{"formula": "tetragonal Bi₂OS₂", "sg": "P4/nmm", "case": "two-dimensional crystal, 2-layer-thick film", "xc": "HSEsol", "electron affinity [eV]": 4.52}
{"formula": "orthorhombic Al₂GaSb₂As", "sg": "Imm2", "case": "(100) surface, t_film = 4.3 Å", "xc": "DFT-PBE", "surface energy [J/m2]": 0.43}
{"formula": "cubic Li₄AgNa₃S₄", "sg": "P-43m", "xc": "PET-OMAD-S (machine-learned potential)", "E_form [eV/atom]": -1.02}
{"formula": "monoclinic ordered Mg₀.₅Zn₀.₅O", "sg": "C2/m", "case": "(010) surface, t_film = 7.5 Å", "xc": "r²SCAN+D3(BJ)", "electron affinity [eV]": 3.54}